Simulation summary

compound; symmetry; case; functional; result; experimental value
TiTaCu5Pt; Pmm2; -1.2% biaxial strain in the (001) plane; HISS; electronic DOS in a window of about ±0.2 eV centered on the Fermi energy 0.469 states/eV per atom; -
Fe3Al; Fm-3m; -0.75% uniaxial strain along [110]; LDA; "electronic DOS in a window of about ±0.2 eV centered on the Fermi energy 1.220 states/eV per atom; mean carrier speed at the Fermi energy 1.797 10⁵ m/s; spin polarization near the Fermi level 13.03 %; maximum local spin moment 2.172 μ_B; MAE per atom (> 0 for easy axis) -0.005 meV per atom; magnetocrystalline anisotropy energy density (positive for an easy axis) -0.079 MJ/m³"; "unstrained Fe3Al (Fe3Al-type ordered, Fm-3m): magnetic anisotropy constant -0.019 MJ/m³ (80 K, K1, annealed, ordered); unstrained Fe3Al (Fm-3m): ordered moment 1.46 μB (for Fe, Fe II site, average)"
PtAu5; P2/m, No. 10; -; r²SCAN; electronic DOS in a window of about ±0.2 eV centered on the Fermi energy 0.301 states/eV per atom; -
Mo2S3; P2_1/m, No. 11; +0.5% [010] uniaxial strain; mBEEF; electronic DOS in a window of about ±0.2 eV centered on the Fermi energy 0.401 states/eV per atom; -